DFT results

the reaction Ir(cod)(Cp)* → Ir(Cp)* + cod* on Ir(111) precovered with 1.2 (Cp) per nm² (1.61 nm² cell, cod: 1,5-cyclooctadiene) was studied in rev-vdW-DF2 (remark: a stray imaginary mode, so a lower structure may lie near; DFT didn't follow the whole path), where its Ir-C bond length in the transition state (breaking bond) equals 2.26 Å, its imaginary frequency of the transition state (magnitude, rigid slab) equals 188 cm-1, its net Bader charge of the adsorbate at the transition state equals 0.28 e and its zero-point energy correction to the forward activation energy equals -0.21 eV.